Calculated properties

Task: estimate the vdW-DF2 result for Hf(NEtMe)4 adsorbed on bare Ta(110) (0.81 intact molecules per nm²) (remark: the same calculation in r2SCAN+rVV10 missed its lab check).
Answer: adsorption energy (negative if bound) -1.42 eV

Q: What does vdW-DF2 give for pyridine adsorbed on clean TaC(100) (0.78 intact molecules per nm²) (remark: the same calculation in r2SCAN+rVV10 missed its lab check)?
A: The adsorption energy (negative if bound) is -1.10 eV.

Task: estimate the r²SCAN+rVV10 result for Si(OEt)4 adsorbed on hydroxylated rutile SnO2(110), with 4.7 terminal OH and 4.7 bridging OH per nm² (0.78 intact molecules per nm²) (remark: not checked against measurements; depends on the slab's thickness).
Answer: adsorption energy (negative if bound) -0.95 eV

Q: What does HSE06-D3//r²SCAN+rVV10 give for MgCp2 adsorbed on bare monoclinic HfO2(-111) (0.76 intact molecules per nm²) (remark: not checked against measurements; partly dissociated, with a bond stretched by over 18%)?
A: The adsorption energy (negative if bound) is -2.77 eV.

Task: estimate the r²SCAN+rVV10 result for O2 adsorbed on the clean α-Al2O3(1-102) surface (0.82 intact molecules per nm²) (remark: not checked against measurements).
Answer: adsorption energy (negative if bound) -0.31 eV

Task: estimate the optB88-vdW//rev-vdW-DF2 result for SiH3N(CH3)2 adsorbed on Si-terminated PtSi(011) (axes b < a < c) precovered with 3.8 N(CH3)2 per nm² (1.58 nm² cell) (remark: the same calculation in rev-vdW-DF2 missed its lab check on clean surfaces).
Answer: adsorption energy (negative if bound) -0.50 eV and change in adsorption energy from the clean surface (positive if weaker) 0.93 eV

Q: What does optB88-vdW//rev-vdW-DF2 give for Hhfac adsorbed on Rh(100) (Hhfac: hexafluoroacetylacetone (enol)) (remark: the same calculation in rev-vdW-DF2 missed its lab check)?
A: The adsorption energy (negative if bound) is -2.47 eV and the formation energy (against H2O(g), CH4(g), HF(g) and H2(g)) is 7.07 eV.

Q: What does rev-vdW-DF2 give for iodine atom adsorbed on Al/Sc-terminated Al3Sc (111) with a prior I coverage of 6.0 per nm² (slab area 1.16 × 10⁻¹⁴ cm² per cell) (remark: this method missed its lab check on clean surfaces)?
A: The adsorption energy (negative if bound) is -2.31 eV and the change in adsorption energy from the clean surface (positive if weaker) is 0.75 eV.

Q: What does ωB97M-V//r²SCAN+rVV10 give for GeCl4 adsorbed on bare monoclinic ZrO2(-111) (coverage 0.75 per nm², intact) (remark: not checked against measurements; at best metastable, as a reacted form is lower in r2SCAN+rVV10)?
A: The adsorption energy (negative if bound) is -1.87 eV.

Q: What does r²SCAN+rVV10//rev-vdW-DF2 give for adsorbed CH3 on a ruthenium (10-15) surface already covered with 1.8 ethylbenzene molecules per square nanometer (1.69 nm² cell, PhEt: ethylbenzene) (remark: the same calculation in rev-vdW-DF2 missed its lab check on clean surfaces)?
A: The adsorption energy (negative if bound) is -2.43 eV.

Q: What does HSE06-D3//r²SCAN+rVV10 give for MeOH adsorbed on Ge(110), with one H on each top Ge atom (0.74 intact molecules per nm²) (remark: not checked against measurements)?
A: The adsorption energy (negative if bound) is -0.22 eV.

Task: estimate the r²SCAN+rVV10 result for SiH(NMe2)3 adsorbed on bare wurtzite ZnO(10-10) (0.75 intact molecules per nm²) (remark: not checked against measurements; partly dissociated, with a bond stretched by over 18%; at best metastable, as a reacted form is lower in r2SCAN+rVV10).
Answer: adsorption energy (negative if bound) -2.46 eV

Task: estimate the RPBE//rev-vdW-DF2 result for atomic Cl on Si-terminated Mo3Si(110) with 8.9 Cl per nm² preadsorbed (slab area 1.35 × 10⁻¹⁴ cm² per cell) (remark: the same calculation in rev-vdW-DF2 missed its lab check on clean surfaces; the layer rearranges into a higher form than its reference, and a lower one may exist).
Answer: adsorption energy (negative if bound) -1.27 eV and change in adsorption energy from the clean surface (positive if weaker) 1.60 eV

Q: What does RPBE-D3//r²SCAN+rVV10 give for hexafluorobutadiene adsorbed on chlorinated rutile TiO2(110), with 2.6 terminal Cl and 2.6 bridging Cl per nm² (coverage 0.87 per nm², intact) (remark: not checked against measurements; depends on the slab's thickness)?
A: The adsorption energy (negative if bound) is -0.43 eV.

Task: estimate the r²SCAN+rVV10//rev-vdW-DF2 result for H2 adsorbed on Al/Ir-terminated IrAl(110) precovered with 7.8 Cl per nm² (1.02 nm² cell) (remark: the same calculation in rev-vdW-DF2 missed its lab check on clean surfaces).
Answer: adsorption energy (negative if bound) -0.04 eV

Task: estimate the RPBE//rev-vdW-DF2 result for SiH2Cl2 adsorbed on Si-terminated CoSi2(111) precovered with 3.6 CO per nm² (1.12 nm² cell) (remark: the same calculation in rev-vdW-DF2 missed its lab check on clean surfaces).
Answer: adsorption energy (negative if bound) 0.26 eV and change in adsorption energy from the clean surface (positive if weaker) 0.08 eV